Calculated properties

Calculations on Y2Si2O7 [P2_1/m] with GGA-PBE yield a shortest Y nearest-neighbor distance of 2.216 Å.

With r²SCAN, we obtain for monoclinic Na3YCl6 a shortest Y nearest-neighbor distance of 2.618 Å.

Calculations on Y2O3 [P2_1/m] with r²SCAN yield a shortest Y nearest-neighbor distance of 2.189 Å.